DFT results

CuVO2 in R-3m, no. 166 was studied in r²SCAN, where its ΔHf equals -1.86 eV per atom. Within r²SCAN, Co2NiGe2 (010) in Pmma, no. 51 is found to have a γ_surf of 1.74 J m⁻². LaNiSi2 (110) in Cmcm, no. 63 (spin polarisation off) was studied in r²SCAN, where its γ_surf equals 1.35 J m⁻². Within r²SCAN, LaTa2Ir2 (105) in I4/mmm, no. 139 is found to have a vacuum work function of 3.38 eV. Within HSE, Ca3TiV12O32 in C2/m, no. 12 is found to have a theoretical bandgap of 1.65 eV. Pd13Al2 in P-1, no. 2 was studied in GGA-PBEsol, where its ΔHf equals -0.36 eV per atom. rhombohedral perovskite LaAlO3 (10-14) was studied in r2SCAN+rVV10, where its E_vac − E_VBM equals 6.51 eV. Within HSE, Mg2CdSe3 in C2/m, no. 12 is found to have a theoretical bandgap of 1.67 eV.